Simulation summary

Calculations on Cs2PtH4 (space group P4_2/mnm) with r2SCAN meta-GGA yield a stiffness coefficient c11 of 23.7 GPa, a stiffness coefficient c12 of 10.6 GPa, a stiffness coefficient c13 of 9.3 GPa, a stiffness coefficient c33 of 18.5 GPa, a stiffness coefficient c44 of 4.0 GPa and a stiffness coefficient c66 of 5.9 GPa.
Calculations on InOF (space group P4_12_12) with r2SCAN meta-GGA yield a bandgap pressure coefficient α_P of 39.7 meV/GPa, a calculated V(dE_g/dV) of -5.00 eV, a calculated direct band gap deformation potential ∂E_g,dir/∂ln V of -5.00 eV and a hydrostatic bulk modulus of 126 GPa.
Calculations on EuYbHg2Bi4 (space group I4mm) with r2SCAN+rVV10 yield a Bi 6p partial density of states at the Fermi level per eV per Bi atom of 0.42.
With r2SCAN meta-GGA, we obtain for Ca3USc2P6 (space group C2/m) a calculated band gap of 0.86 eV.
With r2SCAN meta-GGA, we obtain for CaAcAl3O7 (space group P21) an average volume of calcium atoms by Bader partitioning of 12.8 Å3, an average volume of aluminum atoms by Bader partitioning of 3.5 Å3, an average volume of actinium atoms by Bader partitioning of 21.3 Å3 and an average volume of oxygen atoms by Bader partitioning of 16.7 Å3.
With r2SCAN meta-GGA, we obtain for Co2PdSi2 (space group P4/mbm) a net magnetization of 0.00 μB per atom.
With r2SCAN meta-GGA, we obtain for BaAu2Si2 (space group Fddd) a Drude plasma energy ħΩ_p of 3.13 eV, a root-mean-square Fermi velocity of 5.62 ×10⁵ m/s, a ρ_0λ product of 29.4 ×10⁻¹⁶ Ω m², a minimum plasma frequency of 2.66 eV, a largest intraband plasma frequency of 3.37 eV and a ρ_0λ along the best axis of 26.1 ×10⁻¹⁶ Ω m².
Calculations on Ba2Au4In3Ge (space group P-4m2) with r2SCAN meta-GGA yield an occupation n_5p per Ba atom of 6.0, an E_F-referenced center of mass of the occupied Ba 5p partial DOS of -13.79 eV, an occupation n_5d per Au atom of 9.6, an E_F-referenced center of mass of the occupied Au 5d partial DOS of -4.78 eV, an occupation n_5s per In atom of 1.5 and an E_F-referenced center of mass of the occupied In 5s partial DOS of -5.47 eV.
With r2SCAN meta-GGA, we obtain for Mg3PtGa3 (space group C2/m) a stiffness coefficient c11 of 147 GPa, a stiffness coefficient c12 of 54.7 GPa, a stiffness coefficient c13 of 42.7 GPa, a stiffness coefficient c22 of 55.8 GPa, a stiffness coefficient c23 of 62.5 GPa and a stiffness coefficient c33 of 129 GPa.
With r2SCAN meta-GGA, we obtain for Ca2Pt2Al (space group C2/c) (remark: metallic, and in good metals electrons carry most of the heat) a ratio of bulk to shear moduli (K/G) of 2.16, a longitudinal speed of sound of 4.18 km s⁻¹, a v_t of 2.24 km s⁻¹, an average acoustic velocity of 2.50 km s⁻¹, a Debye temperature T_D of 269 K and a minimum lattice thermal conductivity of 0.63 W/m-K.
With r2SCAN+rVV10, we obtain for CsBiSnS3 (space group P21/m) an average volume of cesium atoms by Bader partitioning of 38.2 Å3, an average volume of bismuth atoms by Bader partitioning of 21.7 Å3, an average volume of tin atoms by Bader partitioning of 24.0 Å3 and an average volume of sulfur atoms by Bader partitioning of 33.5 Å3.
With r2SCAN meta-GGA, we obtain for Ca6Au5Sn (space group Immm) an interband ε_2 at 3 eV of 7.2 and an interband ε_2 at 5 eV of 4.6.
With r2SCAN+rVV10, we obtain for BeSb2 (space group C2/c) a volume of 25.9 Å3/atom.
Calculations on Sc3Co5B2 (space group P4/mbm) with r2SCAN meta-GGA yield a net magnetization of 0.02 μB per atom.
Calculations on Y2CH2 (space group P-3m1) with r2SCAN meta-GGA yield a compression modulus of 99 GPa.
Calculations on La2Ni2Ge2C (space group C2/m) with r2SCAN meta-GGA yield a stiffness coefficient c46 of 13.6 GPa.